DFT results

Al8Au4Y (I4/mmm), at the lattice parameters of YCu4Al8 by DFT-PBEsol -> density of states within about 0.4 eV of the Fermi level 0.265 states/eV per atom
HfZr2N3 (P2/m), +1.5% biaxial strain in the (001) plane by DFT-PBE -> density of states within about 0.4 eV of the Fermi level 0.332 states/eV per atom, energy relative to the unstrained cell 7.217 meV/atom, mean in-plane stress, positive in tension 6.243 GPa
Ag2Ga2Se3Te (P3m1) by rev-vdW-DF2 -> density of states within about 0.4 eV of the Fermi level 0.551 states/eV per atom
Ga (Cmce) by r2SCAN+rVV10 -> density of states within about 0.4 eV of the Fermi level 0.176 states/eV per atom
La5AgPb3 (P63/mcm) by PBE+D3(BJ) -> density of states within about 0.4 eV of the Fermi level 0.961 states/eV per atom
AsGaNSb (Pm) by DFT-PBE -> density of states within about 0.4 eV of the Fermi level 0.215 states/eV per atom
MoN2Zr (P-6) by DFT-PBEsol (remark: doubtful) -> density of states within about 0.4 eV of the Fermi level 0.204 states/eV per atom
Mn2Ta Laves phase by DFT-PBEsol -> density of states within about 0.4 eV of the Fermi level 1.418 states/eV per atom, spin polarisation near the Fermi level 0.08 %
TaMo3S8 (P-6m2), -1.5% biaxial strain in the (0001) plane by DFT (r2SCAN) -> density of states within about 0.4 eV of the Fermi level 0.167 states/eV per atom
Nb2WMoS8 (Pmm2), +2% biaxial strain in the (010) plane, other dimensions held by PBE+D3(BJ) -> density of states within about 0.4 eV of the Fermi level 0.427 states/eV per atom, energy relative to the unstrained cell 11.29 meV/atom, mean in-plane stress, positive in tension 4.825 GPa
Ta5NbN6 (R3), at 6 GPa by DFT-PBEsol -> density of states within about 0.4 eV of the Fermi level 0.248 states/eV per atom
Al3AsNSb (P3m1), at the lattice parameters of Ga3NAsSb by DFT-PBEsol -> density of states within about 0.4 eV of the Fermi level 0.142 states/eV per atom
NbTi2C2Si (P-6m2) by DFT-PBE (remark: doubtful: the average over energy may be far from the value at the Fermi level itself, and can even change the other way) -> density of states within about 0.4 eV of the Fermi level 0.380 states/eV per atom
FeSSeZn (Cm), under biaxial strain of +1.6% in the (001) plane by vdW-DF-cx (remark: doubtful) -> density of states within about 0.4 eV of the Fermi level 0.720 states/eV per atom
MoSb2 (Pnnm), at the lattice parameters of CrSb2 by DFT-PBEsol -> density of states within about 0.4 eV of the Fermi level 0.797 states/eV per atom
NbS8TaW2 (P-6m2), at the lattice parameters of TaNbW2Se8 by rev-vdW-DF2 (remark: doubtful) -> density of states within about 0.4 eV of the Fermi level 0.359 states/eV per atom